First-principles data

DD-RSH-CAM, with the vacuum from r²SCAN+rVV10 gives the (110) surface of zinc-blende AlAs in F-43m a DD-RSH-CAM ionization potential of 5.87 eV and a DD-RSH-CAM electron affinity of 3.67 eV. Experiment gives AlAs (F-43m) an ionisation energy of 6 eV. Experiment gives AlAs (zincblende, F-43m) an electron affinity of 3.5 eV (298 K).

DD-RSH-CAM, with the vacuum from r²SCAN+rVV10 predicts that the (110) face of HfPb₂O₆ in P4₂/mnm has a DD-RSH-CAM ionization potential of 9.47 eV and a DD-RSH-CAM electron affinity of 6.20 eV.